DFT results

TiSn3O5 [No. 146]
functional: r2SCAN+rVV10
atomic volume: 16.2 Å3/atom

Ni3Pt13 [Amm2]
functional: r2SCAN, with independent particles
365 nm k value of the film: 3.13
Re(ñ) of the film at 365 nm: 1.56

Zn4SiO6 [No. 143]
functional: hybrid DFT (HSE06)
calculated electronic band gap: 3.89 eV

In5Nb2S4 [No. 164]
functional: DFT (r2SCAN)
formation energy from the elements: -0.70 eV per atom

(11-20)-oriented BeSi2S surface [No. 160]
functional: DFT (r2SCAN)
surface formation energy: 1.08 J m-2

Mn2PtO6 [No. 60], double counting: following, bands: pbesol, kelvin: 600, wavelength: 633
functional: PBEsol+DMFT at 600 K with no U on the anions, paramagnetic, at long wavelengths
long-wavelength index of refraction from dynamical mean-field theory: 3.29

(210)-oriented Sr6Mg23In surface [No. 225]
functional: DFT (r2SCAN)
remark: perhaps lowered by a distortion
surface formation energy: 0.66 J m-2

CaOs6Si4 [No. 187]
functional: a learned potential, quasi-harmonic to first order, on a structure that the potential relaxed and DFT didn't
α_c (300 K, MLIP): -12.8 ×10⁻⁶ K⁻¹

(111)-oriented strontium nickelate surface [No. 15], no spin
functional: r2SCAN+U+rVV10
remark: may be polar
surface formation energy: 1.47 J m-2

TaNbMo2C2N2 [No. 156]
functional: DFT (r2SCAN)
atomic volume: 10.5 Å3/atom

LuWC2 [No. 166]
functional: DFT (r2SCAN)
inverse absorption coefficient α⁻¹ at 30.4 nm from time-dependent density functional theory: 10.2 nm
inverse absorption coefficient α⁻¹ at 58.4 nm from time-dependent density functional theory: 7.1 nm
R(30.4 nm) from TDDFT: 1.98 %
R(58.4 nm) from TDDFT: 23.6 %

SnGeO4 [No. 65]
functional: DFT (r2SCAN)
calculated electronic band gap: 1.77 eV

Sn2TeSe [No. 4], temperature: 300
functional: r2SCAN+rVV10
r2SCAN Boltzmann-transport lattice thermal conductivity κ_l along the best-conducting direction at 300 K: 1.49 W/m·K
Tr(κ_L)/3 of the isotopically pure material at 300 K (BTE, r2SCAN functional): 1.04 W/m·K
τ_4ph⁻¹/τ_tot⁻¹ for heat-carrying modes (r2SCAN-BTE, T = 300 K): 13.5 %
r2SCAN BTE mean free path Λ_50 at 50% thermal conductivity accumulation at 300 K: 19.1 nm
κ_lat along the a axis at 300 K from the phonon Boltzmann equation in r2SCAN: 1.29 W/m·K
lattice thermal cond. κ_latt ∥ b (T = 300 K, r2SCAN, Boltzmann eq.): 0.65 W/m·K

Hg2SnSe4 [No. 19]
functional: r2SCAN+rVV10
formation energy from the elements: -0.29 eV per atom

ZrSnO4 [Cmmm]
functional: hybrid DFT (HSE06)
calculated smallest valence-to-conduction band separation at the same k-point: 3.89 eV

FeZn7 [Fm-3m], (110) surface
functional: DFT (r2SCAN)
surface formation energy: 1.04 J m-2

Ag3Cu3V2Te8 [R3m]
functional: hybrid DFT (HSE06)
calculated smallest valence-to-conduction band separation at the same k-point: 1.26 eV

CoNiSi4 [No. 166]
functional: DFT (r2SCAN)
formation energy from the elements: -0.42 eV per atom

Zn3WN4 [Pmn21]
functional: DFT (r2SCAN)
r2SCAN Boltzmann-transport lattice thermal conductivity κ_l along the best-conducting direction at 300 K: 41.08 W/m·K

trititanium pentoxide [No. 12]
functional: DFT (r2SCAN)
compression modulus: 188 GPa

Hf2O(SO4)3 [No. 167]
functional: DFT (r2SCAN)
compression modulus: 77 GPa

GeAs4 [R-3m], (11-20) surface
functional: r2SCAN+rVV10
surface formation energy: 0.38 J m-2

zinc blende magnesium sulfide, temperature: 300
functional: Boltzmann equation in r2SCAN
r²SCAN-calculated mean κ_ph at 300 K: 43.3 W/m·K
smallest eigenvalue of the κ_L tensor at 300 K (r2SCAN-BTE): 43.33 W/m·K
κ_L,max/κ_L,min at 300 K (r2SCAN, BTE): 1.00
average frequency-normalised phonon linewidth at 300 K (Boltzmann transport, r2SCAN): 0.63 %
relative coherence contribution to the lattice thermal conductivity at 300 K (BTE, r2SCAN): 0.41 %

MoN [P-6m2]
functional: DFT (r2SCAN)
formation energy from the elements: -0.50 eV per atom
measured: MoN (phase not stated): formation enthalpy = -0.369 eV/atom

AgZn3 [R-3m]
functional: DFT (r2SCAN)
calculated electronic band gap: 0.00 eV
measured: Ag0.25Zn0.75 (alloy, P63/mmc): band gap = 0 eV (a metal, no gap)

MgNbB4 [No. 191], spin-orbit: if heavy
functional: isotropic Eliashberg theory in r2SCAN
isotropic Eliashberg T_c (r2SCAN, SOC-corrected where applicable): 5.8 K

SnGeSi4 [No. 10]
functional: Boltzmann equation in the hybrid HSE06
proportion of lattice thermal conductivity due to interband phonon tunnelling at 300 K (Boltzmann transport, HSE06): 1.01 %
κ_lat anisotropy (most conductive over least conductive direction) at T = 300 K in HSE06: 2.9
phonon thermal conductivity κ_ph at 300 K in the direction of poorest heat conduction, calculated with HSE06: 10.02 W/m·K
mode-averaged phonon linewidth normalized by frequency at 300 K with the HSE06 hybrid functional: 0.4 %
mean phonon thermal conductivity at 300 K from Boltzmann transport with the HSE06 hybrid functional: 19.82 W/m·K

C40 NbSi2 [P6222], (11-21) surface
functional: DFT (PBEsol)
workfunction: 4.37 eV
measured: NbSi2 (P6222): work function = 4.34 eV

Mg2Ni3O6 [No. 5]
functional: r2SCAN+U
atomic volume: 9.6 Å3/atom

U2V2C3 [No. 12]
functional: DFT (r2SCAN)
mean interband contribution to Im ε between 800 and 2500 nm: 41.9
average C_abs/V of a small sphere in water (λ = 700–1350 nm): 4.6 μm² per μm³
average C_abs/V of a small sphere in water (λ = 400–700 nm): 12.5 μm² per μm³

La5CuBi3 [No. 193]
functional: DFT (PBEsol)
atomic volume: 30.0 Å3/atom

(112)-oriented Na2BaO surface [No. 139]
functional: DFT (r2SCAN)
surface formation energy: 0.28 J m-2